We ran r2SCAN meta-GGA on Lu2C3N6 in R-3c (-0.8% uniaxial strain along [1-100]) and found that its strain energy is 0.143 meV atom⁻¹ and its uniaxial stress (tension positive) is -0.380 GPa.

We ran r2SCAN+rVV10+SOC on Na2Pb2S3 in C2/m (+1.5% uniaxial strain along [001], other dimensions held) and found that its strain energy is 0.650 meV atom⁻¹ and its uniaxial stress (tension positive) is 0.494 GPa.

We ran r2SCAN meta-GGA on cubic intermetallic Be5Pt in F-43m ((001) plane strained biaxially by -1.2%) and found that its strain energy is 3.785 meV atom⁻¹ and its ⟨σ_∥⟩ (tension positive) is -5.785 GPa.

We ran DFT (PBEsol) on monoclinic CdMgTeS in Pm (strained +3.6% in shear between [001] and [010]) and found that its strain energy is 1.322 meV atom⁻¹ and its τ is 0.415 GPa.

When rhombohedral CuGePS in R3m (strained +3.38% in shear between [1-100] and [11-20]) is calculated with HSE06 hybrid DFT, the strain energy is 3.276 meV atom⁻¹ and the τ is 1.641 GPa.

When AcHgO6I in P312 (-3% biaxial strain in the (0001) plane) is calculated with DFT (PBEsol), the strain energy is 18.12 meV atom⁻¹ and the ⟨σ_∥⟩ (tension positive) is -6.244 GPa.

We ran PET-MAD-S 1.6 (machine-learned potential) on KNbO3 in Amm2 (+3.38% shear strain between [001] and [100]) and found that its strain energy is 3.107 meV atom⁻¹ and its τ is 2.491 GPa.

We ran rev-vdW-DF2 on h-boron nitride (strained +3% in shear between [0001] and [1-100]) and found that its strain energy is 0.128 meV atom⁻¹ and its τ is 0.162 GPa.

When rhombohedral barium bismuthate ((11-20) plane strained biaxially by +0.75%) is calculated with PET-MAD-S 1.6 (machine-learned potential) (remark: doubtful: the cells may differ in a second way, such as a distortion that only some of them made, so their differences needn't come from the stated change), the strain energy is 0.217 meV atom⁻¹.

We ran DFT (PBEsol) on rhombohedral Pt2Ti2GeSi in R3m ((0001) plane strained biaxially by -3%) and found that its strain energy is 31.65 meV atom⁻¹ and its ⟨σ_∥⟩ (tension positive) is -10.18 GPa.

When GeSiC2 in P-4m2 (+2% biaxial strain in the (001) plane) is calculated with r2SCAN meta-GGA, the strain energy is 11.03 meV atom⁻¹ and the ⟨σ_∥⟩ (tension positive) is 7.839 GPa.

When orthorhombic strontium magnesium antimonide Sr2MgSb2 in Cmc21 (-0.8% uniaxial strain parallel to [001]) is calculated with AM05, the strain energy is 0.170 meV atom⁻¹ and the uniaxial stress (tension positive) is -0.177 GPa.

We ran DFT (PBEsol) on 6H-silicon carbide ((11-20) plane strained biaxially by +2%) and found that its strain energy is 13.78 meV atom⁻¹ and its ⟨σ_∥⟩ (tension positive) is 10.39 GPa.

When trigonal intermetallic NiAuPb2 in P-3m1 ((10-10) plane strained biaxially by -2.4%) is calculated with DFT-LDA (remark: doubtful), the strain energy is 10.41 meV atom⁻¹.

We ran r2SCAN meta-GGA on tetragonal calcium tin telluride CaSnTe2 in P4/mmm ((001) plane strained biaxially by -4.5%) and found that its strain energy is 56.20 meV atom⁻¹ and its ⟨σ_∥⟩ (tension positive) is -6.881 GPa.

When Y2BiO2 in I4/mmm (+1.5% uniaxial strain along [100]) is calculated with r2SCAN meta-GGA (remark: doubtful: the k-mesh, or the interpolation on it, may be too coarse), the strain energy is 0.672 meV atom⁻¹ and the uniaxial stress (tension positive) is 0.984 GPa.